Crystal; Space group; Functional; Result
monoclinic MnFeO3(OH); Pm; r²SCAN+U; formation energy -1.60 eV/atom
Ba4Mn2TiSiO12; R-3m; r2SCAN meta-GGA; "largest atomic moment 2.46 μB; magnetisation 0.00 T; lead of parallel spins over the best other order -22 meV per magnetic atom"
NaSbBr6; R-3; r²SCAN+rVV10; formation energy -0.77 eV/atom
monoclinic PbCl4; P2_1/c; GGA-PBE; formation energy -0.62 eV/atom